r²SCAN gives a Zn atom (neighbours O at 1.97, 2.00, 2.05, 2.08 and 2.15 Å; nearest metal Zn at 2.78 Å; 4.03 Å from the defect) at interstitial H (charge 0; as H on metal; nearest metals Zn at 1.7 Å, Zn at 1.7 Å, Zn at 2.6 Å, Zn at 3.3 Å and Ga at 3.4 Å) in amorphous In-Ga-Zn oxide (In:Ga:Zn = 1:3:6) (remark: a learned potential made the glass; the structure isn't a minimum in HSE06; the isotropic part lacks core polarization; this form is never the stable one in HSE06) an isotropic ⁶⁷Zn hyperfine coupling of -17.5 MHz, a principal ⁶⁷Zn hyperfine value (smallest in size) of -15.7 MHz, a principal ⁶⁷Zn hyperfine value (middle in size) of -16.1 MHz and a principal ⁶⁷Zn hyperfine value (largest in size) of -20.6 MHz.
HSE06 on r2SCAN geometries gives a Zn atom (neighbours O at 1.93, 1.93 and 2.02 Å; nearest metal Zn at 2.74 Å; 1.94 Å from the defect) at an O vacancy (charge +1; the missing O was bonded to 4 Zn; nearest metals Zn at 1.9 Å, Zn at 1.9 Å, Zn at 2.0 Å, Zn at 2.1 Å and Zn at 3.5 Å) in amorphous indium-zinc oxide (1:5 In:Zn) (remark: not checked against measurements; a learned potential made the glass; it may ionize in a larger cell; the isotropic part lacks core polarization; this form is never the stable one in HSE06) an isotropic ⁶⁷Zn hyperfine coupling of 157 MHz, a principal ⁶⁷Zn hyperfine value (smallest in size) of 147 MHz, a principal ⁶⁷Zn hyperfine value (middle in size) of 150 MHz and a principal ⁶⁷Zn hyperfine value (largest in size) of 173 MHz.
LAK on r2SCAN geometries gives a Zn atom (neighbours O at 1.98, 2.00, 2.01 and 2.19 Å; H at 1.66 Å; nearest metal Ga at 3.02 Å; 1.66 Å from the defect) at interstitial H (charge 0; as H on metal; nearest metals Zn at 1.7 Å, Ga at 1.9 Å, In at 2.9 Å, Ga at 3.1 Å and In at 3.1 Å) in non-crystalline In–Ga–Zn oxide with [In]:[Ga]:[Zn] = 2:2:1 (remark: a learned potential made the glass; the structure isn't a minimum in HSE06; the isotropic part lacks core polarization; this form is never the stable one in HSE06) an isotropic ⁶⁷Zn hyperfine coupling of -24.9 MHz, a principal ⁶⁷Zn hyperfine value (smallest in size) of -0.1 MHz, a principal ⁶⁷Zn hyperfine value (middle in size) of -35.8 MHz and a principal ⁶⁷Zn hyperfine value (largest in size) of -38.7 MHz.
r²SCAN gives a Zn atom (neighbours O at 1.88, 1.90 and 1.92 Å; nearest metal Zn at 3.00 Å; 2.13 Å from the defect) at an O vacancy (charge +1; the missing O was bonded to 1 In, 1 Ga and 1 Zn; nearest metals Ga at 1.8 Å, Zn at 2.1 Å, In at 2.4 Å, Zn at 3.3 Å and Zn at 3.8 Å) in non-crystalline In–Ga–Zn oxide with [In]:[Ga]:[Zn] = 5:1:6 (remark: not checked against measurements; a learned potential made the glass; it may ionize in a larger cell; the isotropic part lacks core polarization; this form is never the stable one in HSE06) an isotropic ⁶⁷Zn hyperfine coupling of 16.9 MHz, a principal ⁶⁷Zn hyperfine value (smallest in size) of 13.4 MHz, a principal ⁶⁷Zn hyperfine value (middle in size) of 14.3 MHz and a principal ⁶⁷Zn hyperfine value (largest in size) of 23.1 MHz.
r²SCAN gives a Zn atom (neighbours O at 1.91, 1.96, 2.01 and 2.17 Å; nearest metal Zn at 2.94 Å; 3.06 Å from the defect) at interstitial H (charge 0; as H on metal; nearest metals Zn at 1.7 Å, Zn at 1.8 Å, Zn at 3.1 Å, Zn at 3.3 Å and Ga at 3.3 Å) in amorphous Ga-Zn oxide (Ga:Zn = 1:5) (remark: a learned potential made the glass; the structure isn't a minimum in HSE06; the isotropic part lacks core polarization; this form is never the stable one in HSE06) an isotropic ⁶⁷Zn hyperfine coupling of -4.6 MHz, a principal ⁶⁷Zn hyperfine value (smallest in size) of -3.5 MHz, a principal ⁶⁷Zn hyperfine value (middle in size) of -4.9 MHz and a principal ⁶⁷Zn hyperfine value (largest in size) of -5.5 MHz.
HSE06 on r2SCAN geometries gives a Zn atom (neighbours O at 1.95, 1.97, 1.97 and 2.21 Å; H at 1.83 Å; nearest metal Zn at 2.83 Å; 1.83 Å from the defect) at interstitial H (charge 0; as H on metal; nearest metals Zn at 1.8 Å, Zn at 1.8 Å, In at 2.9 Å, In at 3.0 Å and Zn at 3.2 Å) in amorphous indium-zinc oxide (1:1 In:Zn) (remark: a learned potential made the glass; the structure isn't a minimum in HSE06; the isotropic part lacks core polarization; this form is never the stable one in HSE06) an isotropic ⁶⁷Zn hyperfine coupling of -45.6 MHz, a principal ⁶⁷Zn hyperfine value (smallest in size) of -31.2 MHz, a principal ⁶⁷Zn hyperfine value (middle in size) of -49.6 MHz and a principal ⁶⁷Zn hyperfine value (largest in size) of -56.1 MHz.
HSE06 on r2SCAN geometries gives a Zn atom (neighbours O at 1.83, 1.93 and 2.02 Å; nearest metal Zn at 2.65 Å; 6.43 Å from the defect) at an O vacancy holding one H (charge 0; as H on metal; the missing O was bonded to 1 In, 1 Ga and 2 Zn; nearest metals Zn at 1.9 Å, Ga at 2.0 Å, In at 2.1 Å, Zn at 2.3 Å and Zn at 3.4 Å) in non-crystalline In–Ga–Zn oxide with [In]:[Ga]:[Zn] = 1:1:2 (remark: not checked against measurements; a learned potential made the glass; it may ionize in a larger cell; the isotropic part lacks core polarization; this form is never the stable one in HSE06) an isotropic ⁶⁷Zn hyperfine coupling of 21.7 MHz, a principal ⁶⁷Zn hyperfine value (smallest in size) of 18.0 MHz, a principal ⁶⁷Zn hyperfine value (middle in size) of 20.6 MHz and a principal ⁶⁷Zn hyperfine value (largest in size) of 26.6 MHz.
LAK on r2SCAN geometries gives a Zn atom (neighbours O at 1.91, 1.94, 2.09, 2.17 and 2.29 Å; nearest metal Ga at 2.95 Å; 4.87 Å from the defect) at an O vacancy holding one H (charge 0; as H on metal; the missing O was bonded to 1 In, 1 Ga and 2 Zn; nearest metals Ga at 1.8 Å, Zn at 2.1 Å, In at 2.4 Å, Zn at 2.5 Å and Ga at 3.5 Å) in amorphous InGaZnO4 generated with a cooling rate of 3 K/ps (remark: not checked against measurements; a learned potential made the glass; it may ionize in a larger cell; the isotropic part lacks core polarization; this form is never the stable one in HSE06) an isotropic ⁶⁷Zn hyperfine coupling of 21.3 MHz, a principal ⁶⁷Zn hyperfine value (smallest in size) of 20.4 MHz, a principal ⁶⁷Zn hyperfine value (middle in size) of 20.6 MHz and a principal ⁶⁷Zn hyperfine value (largest in size) of 22.8 MHz.